Simulation summary

Within r2SCAN, ordered Sn0.6Ge0.4 (Cm, No. 8) is found to have a lattice constant a of 14.59 Å, a b lattice parameter of 4.399 Å and a c-axis lattice parameter of 10.74 Å.
Te at the P position (TeP) (next to 4 In) in ordered In0.5Ga0.5P (P-4m2, No. 115) (1 in 12) was studied in r2SCAN, where its lattice constant a equals 4.049 Å, its c-axis lattice parameter equals 17.33 Å and its ⟨d⟩ from the doped site to its 4 NNs equals 2.855 Å.
Cd at the Mg position (CdMg) in Sn2LaMg (I-42m, No. 121) (1 in 8) was studied in r2SCAN, where its lattice constant a equals 8.367 Å, its c-axis lattice parameter equals 12.55 Å, its ⟨d⟩ from the doped site to its 5 NNs equals 3.138 Å and its change in average atomic volume equals 0.004 %.
Br at the Cl position (BrCl) in a sheet of SbSeCl (1 in 12) was studied in r2SCAN, where its lattice constant a equals 4.009 Å, its out-of-plane distance between the outermost atoms equals 3.461 Å, its ⟨d⟩ from the doped site to its 3 NNs equals 3.007 Å and its per-atom area change ΔA/A0 equals 0.152 %.
Bi at the Te position (BiTe) (next to 1 Cd and 3 Mg) in Cd3Mg3S4Te2 (P3m1, No. 156) (1 in 8) was studied in r2SCAN, where its lattice constant a equals 4.234 Å, its c-axis lattice parameter equals 21.11 Å, its ⟨d⟩ from the doped site to its 4 NNs equals 2.799 Å and its change in average atomic volume equals 0.192 %.
Within r2SCAN, Sn4Au2Pd (C2/m, No. 12) is found to have a lattice constant a of 12.93 Å, a b lattice parameter of 4.206 Å, a c-axis lattice parameter of 6.891 Å, a volumetric mass density of 10.04 g/cm3, an average nearest-neighbour interatomic distance of 2.735 Å and an angle between the a and c axes of the conventional cell of 120.7 deg.
Within r2SCAN, SnHgCu2S2Se2 (P1, No. 1) is found to have a lattice constant a of 6.929 Å, a b lattice parameter of 6.970 Å, a c-axis lattice parameter of 8.038 Å, a volumetric mass density of 6.043 g/cm3, an average nearest-neighbour interatomic distance of 2.381 Å and an avg. distance from Cu to its 4 NNs of 2.373 Å.
Within HSE06, Lu at the Ba position (LuBa) in hexagonal perovskite NiBaO3 (1 in 6) is found to have a lattice constant a of 5.583 Å, a c-axis lattice parameter of 4.838 Å and a change in average atomic volume of -0.501 %.
Al7Ni4Pt3 (P4/mmm, No. 123) was studied in r2SCAN, where its lattice constant a equals 2.940 Å and its c-axis lattice parameter equals 20.87 Å.
Nb3Te2 (I4/mmm, No. 139) was studied in r2SCAN+D3(BJ), where its lattice constant a equals 3.490 Å, its c-axis lattice parameter equals 18.23 Å, its volumetric mass density equals 7.988 g/cm3, its average nearest-neighbour interatomic distance equals 2.877 Å and its mean spacing of neighbouring layers equals 9.115 Å.
Sb2SSeTe (C2/m, No. 12) was studied in r2SCAN+D3(BJ), where its lattice constant a equals 19.78 Å, its b lattice parameter equals 4.066 Å, its c-axis lattice parameter equals 7.036 Å, its volumetric mass density equals 5.686 g/cm3, its average nearest-neighbour interatomic distance equals 2.828 Å and its angle between the a and c axes of the conventional cell equals 95.68 deg.
Ga5MnZr (P4/mmm, No. 123) was studied in r2SCAN, where its lattice constant a equals 4.086 Å and its c-axis lattice parameter equals 6.955 Å.
W2AgCuAl8 (P312) was studied in r2SCAN, where its lattice constant a equals 4.959 Å and its c-axis lattice parameter equals 8.547 Å.
SnMnCa2Se4 (P2/m, No. 10) was studied in HSE06, where its lattice constant a equals 7.176 Å, its b lattice parameter equals 4.145 Å and its c-axis lattice parameter equals 7.215 Å.
Within r2SCAN, ZrY3As4 (Cmmm, No. 65) is found to have a lattice constant a of 8.106 Å, a b lattice parameter of 11.42 Å and a c-axis lattice parameter of 4.036 Å.
Within PBEsol, Mn at the Cr position (MnCr) in CrNaF6 (R-3, No. 148) (1 in 4) is found to have a lattice constant a of 5.654 Å, a c-axis lattice parameter of 13.99 Å, a ⟨d⟩ from the doped site to its 6 NNs of 1.777 Å and a change in average atomic volume of -0.846 %.